Simulation summary

Formula, Symmetry, Theory, Formation energy [eV/atom]
Ta2ZrV2N5, P3m1, DFT (PBEsol), -1.30